With rev-vdW-DF2, we obtain for an ordered monolayer of the phosphonic acid C11H23O3P (R-PO(OH)2 → RPO3H* + ½ H2, R = undec-10-enyl) on clean Mo(110) single-crystal surface (molecules packed at 4.77 per nm², 1 to a cell) (remark: not checked against measurements) a SAM formation energy per molecule vs the unfunctionalized surface and gas-phase precursor (negative if exothermic) of -3.70 eV, a reaction energy per unit area relative to the uncoated surface and gas-phase molecules (negative = favorable) of -17.6 eV/nm² and a Φ_bare of 4.83 eV. Calculations on the gas-phase reaction Co(Me-amd)2 → Co(CH3NC(CH3)N)(Me-amd) + CH3 (Me-amd: N,N'-dimethylacetamidinate) with a collision-limit estimate on ωB97M(2)//PBE0-D3(BJ) with Lindemann falloff (remark: not checked against measurements; a ground state's spin is unsure) yield a log10 of the upper-bound first-order rate constant (s⁻¹) at 300 °C under 100 Pa of N2 of -7.5. With ωB97X-D3(BJ), we obtain for gaseous Rh(CH2CHCH2)(SiH2Cl)Cl(CO)2 (remark: a species has a lower, rearranged form) a total dipole moment of 4.70 D. Calculations on the initial uptake of RuO4 after the inhibitor CF3COOH (100 Pa; a layer with a one-molecule gap in each cell wherever it stays) on clean (100) face of TiN versus amorphous Si3N4 carrying 4.3 NH2 and 4.3 NH groups per square nanometer (partial pressure of the precursor: 10 Pa) with transition-state theory on rev-vdW-DF2//r2SCAN+rVV10 (no better than guessing on published processes) (remark: this method missed its lab check on sticking probabilities; first steps on ideal surfaces, not a film's selectivity; one patch of a glass that a learned potential made; the slab has a lower form; this approach missed its lab check on selectivity; uptake on Si3N4 is rough; uptake on TiN(100) is rough) yield a base-10 logarithm of the TiN(100)-to-Si3N4 uptake rate ratio at 150 °C of 54.6, a base-10 logarithm of the TiN(100)-to-Si3N4 uptake rate ratio at 250 °C of 44.8 and a base-10 logarithm of the TiN(100)-to-Si3N4 uptake rate ratio at 350 °C of 38.1. Calculations on the band of the wag of CH2 bonded to C and N (2 modes per cell) at the reacting site after the step O-H* + O-Hf(NEtMe)3* → (O)2Hf(NEtMe)2* + HNEtMe (earlier: Hf(NEtMe)4 binds at O-H and loses NEtMe as HNEtMe) on amorphous SiO2 surface model (OH coverage = 4.1 nm⁻²) (slab model with a cell area of 1.5 nm²) with rev-vdW-DF2 (remark: such values missed their lab check in r2SCAN+rVV10; one small patch, and a learned potential made the glass; the product may have lower forms) yield an ω_harm (intensity-weighted mean) of 1328 cm^-1. With rev-vdW-DF2 on r2SCAN+rVV10 geometries, we obtain for one Rh adatom on 4% biaxially tensile-strained free-standing monolayer 1H-MoS2 with two S vacancies, one on each face, as near as they can be (remark: the same calculation in r2SCAN+rVV10 missed its lab check) an Eb at the lowest-energy site, relative to the free atom (positive = bound) of 5.39 eV and an energy change from an adatom on the pristine sheet to the most stable site of -1.83 eV. With PBEsol, we obtain for migration of the Ga_Ir–V_Ir pair in Ir (path: the lowest for long-range travel) (remark: this method missed its lab check) an Em(ΔV/V0 = -1.5%, hydrostatic strain) of 2.608 eV, an Em(ΔV/V0 = +1.5%, hydrostatic strain) of 2.447 eV, a diffusion barrier with -2% equibiaxial strain applied in the (111) plane (most favourable orientation) of 2.597 eV, a diffusion barrier with +2% equibiaxial strain applied in the (111) plane (most favourable orientation) of 2.230 eV, a diffusion barrier for the most favourable orientation under uniaxial [100] loading, strain -1% of 2.488 eV and a diffusion barrier for the most favourable orientation under uniaxial [100] loading, strain +1% of 2.394 eV. Calculations on polar orthorhombic (Pca21) HfO2 with Fe on 18.8% of the cation sites and compensating vacancies on 4.69% of the O sites (stress-free, one quasi-random Hf26Fe6O61 cell, uniform polarization reversal with oxygen crossing the cation planes, through Pbcm) with HSE06 on r2SCAN+rVV10 geometries (remark: an electronic state is unsure) yield a calculated energy gap (at the transition state) of 3.2 eV. Calculations on the model's 4 W atoms bonded to nine W and one O in the electrode in a stack of monoclinic HfO2(010) between W(110) electrodes with PBEsol on r2SCAN geometries (remark: atoms' shifts narrowly missed their lab check; one small model of the interface) yield an average initial-state shift of the tungsten 4f binding energy with respect to its mean value inside the electrode of 0.11 eV, a minimum initial-state ΔEB(W 4f) relative to the mean EB inside the electrode of -0.13 eV and a maximum initial-state W 4f binding energy minus the mean value inside the electrode of 0.45 eV. Calculations on a Ga atom (bonded to 4 O; 3.57 Å from the defect) at an O vacancy holding one H (charge +1; as H on metal; the missing O was bonded to 1 Ga and 2 Zn; nearest metals Ga at 1.6 Å, Zn at 2.0 Å, Zn at 2.1 Å, Zn at 3.4 Å and Ga at 3.6 Å) in low-density amorphous InGaZnO4 (5.24 g/cm³) with HSE06 on r2SCAN geometries (remark: such values missed their lab check; a learned potential made the glass; the sign means little, as η is near 1) yield a gallium-71 quadrupolar coupling C_Q of -23.1 MHz. Calculations on an O atom (bonded to O, and to Ru of the surface) of intact adsorbed O3 on O(2×2)/Ru(0001) surface with hcp-site O at 1/4 ML coverage (adsorbed at an areal density of 0.99/nm²) with RPBE ΔSCF on r2SCAN+rVV10 geometries (remark: not checked against measurements; at best metastable, as a reacted form is lower) yield an O 1s XPS BE shift (ref. O bonded to O in O3 gas, adsorbate-free surface WF added) of -5.63 eV. Calculations on zinc-blende-type GaN alloyed with In at a cation fraction of 8.33% (zero stress, one Ga44In4N48 special quasirandom structure (SQS)) with r2SCAN+rVV10 (remark: not checked against measurements) yield an a of 4.530 Å.